pristine Ta(110), Ga atom (in C2H6Ga; bonded to 2 C, and to 4 Ta of the surface) of the adsorbed product of the step GaMe3 → GaMe2* + Me*, adsorbate coverage of 0.81 per nm² | RPBE ΔSCF on r2SCAN+rVV10 geometries (remark: its lab check passed, but had no case like this; its calibration, in a metal, may not carry over; the product may have lower forms) | Ga 2p3/2 core-level binding energy (CLBE, Fermi-level reference, aligned to one measured peak) 1116.16 eV
clean GaAs(110), surface Ga atom (bonded to 3 As, and to O of the adsorbate; 0.5 Å below the adsorbate-free surface's top heavy atom; one of 2 alike) beside intact adsorbed O2, adsorbate coverage of 0.74 per nm² | HSE06 ΔSCF on r2SCAN+rVV10 geometries (remark: its lab check passed, but had no case like this; its calibration, in a metal, may not carry over; a bond of the surface opens) | binding energy Eb of the gallium 2p3/2 level with respect to the vacuum level of the surface without adsorbates (calibrated to one measured line) 1122.12 eV